DFT results

Crystal	Symmetry	System	Theory	Remark	Result
interfacial Nb in the Rh(111)/Al2O3(0001) coincidence interface (alpha polymorph of Al2O3, Al-terminated)	-	substitution at the most open Rh site, coverage one solute per 0.75 nm², 3 and 1 surface cells matched, relative rotation 30°, Al2O3 strained -2.2% and -2.2%	r²SCAN	not checked against measurements; an idealized interface, with no sites tried inside the Al2O3; the cell's two interfaces act on each other across the thin layer; a lower structure may exist; the host has moments that may be an artifact	E_seg vs. substitutional solute in bulk Rh (E_seg < 0: segregation favored) -0.31 eV
TaN	P-62m	Ag migration by the vacancy mechanism, on Ta's site, paired with a vacancy of Ta	optB86b-vdW on r2SCAN geometries	the same calculation in r2SCAN missed its lab check; may not be converged with the cell's size	Q at fixed vacancy concentration 4.06 eV
an O vacancy near the interface of amorphous La2O3 on amorphous SiO2	-	1.5 Å into the amorphous SiO2 from interface 2, at a site bonded to 1 La + 2 Si	r²SCAN	one site in one model; shallow levels aren't counted; includes a wider rearrangement of the stack	thermodynamically stable charge state with E_F at the valence band maximum of amorphous La2O3 2 e; stable charge state with the Fermi level at the conduction band minimum of a-La2O3 0.00 e
amorphous InGaZnO4	-	O atom (neighbours In at 2.07 Å (which has 5 O), Zn at 2.08 Å (4 O), In at 2.12 Å (5 O); 2.0 Å from the defect) at an O vacancy with one H 3.5 Å away (charge -1; as H on metal; the missing O was bonded to 3 In and 1 Zn; the metals nearest to the vacant site are Zn at 1.5 Å, Zn at 1.7 Å, Zn at 1.8 Å, Zn at 2.4 Å and Zn at 3.2 Å)	r²SCAN	not checked against measurements; a learned potential made the glass; metals trap two of the electrons, and in HSE06 such forms are almost never as stable as charge +1; includes a lasting rearrangement of the glass; without the cell's charged background, about 0.2 eV higher per unit of positive charge; with the core hole its sign may differ	O 1s BE shift (initial state only) vs. mean O BE of the defect-free film -0.64 eV; initial-state O 1s core-level binding energy shift relative to the same atom in the defect-free structure -0.48 eV
wurtzite gallium nitride	P6_3mc	vacancy–indium complex (V_Ga–In_Ga), charge 0, spin 3/2, about Cs symmetry, nucleus: Ga with 4 N at 1.93 to 1.94 Å, 1.94 Å from the atom with the most spin	r2SCAN on HSE06 geometries	-	C_Q(⁶⁹Ga) 8.47 MHz; spin density integrated over the atom's Voronoi cell -0.004 electrons
bare Ir(111) surface	-	ordered monolayer of the carboxylic acid C5H10O2 (R-COOH → RCOO* + ½ H2, R = butyl), molecules packed at 4.49 per nm², 2 to a cell	rev-vdW-DF2	not checked against measurements; a thicker slab probably binds a little more strongly	per-molecule reaction energy ΔE_r (from the uncoated surface and gaseous reactant, ΔE_r < 0 favorable) -1.04 eV; area-normalized reaction energy with respect to the uncoated substrate and the vapor (negative values favorable) -4.7 eV/nm²
SiO2 (amorphous, 4.1 surface OH per nm²)	-	C atom (in a molecule with no bond to the surface; bonded to H and 2 C; one of 5 alike) of intact adsorbed aniline, adsorption density 0.69 nm⁻²	HSE06 ΔSCF on r2SCAN+rVV10 geometries	not checked against measurements; one small patch, and a learned potential made the glass; the surface is metastable, as it has a lower form	C 1s BE shift vs. C bound to H and 2 C in aniline vapor, averaged over 5 such atoms 0.06 eV
diffusion of Pt along the Ru(0001)–TiN(111) coincidence boundary, TiN being Ti-terminated	-	domain-matched at 16:13 surface unit cells, 13.9° twist, TiN carrying strains of 0.3% and 0.3%	r²SCAN	this method missed its lab check; an idealized interface	energy of the segregated solute minus that at its most stable site in bulk Ru -0.69 eV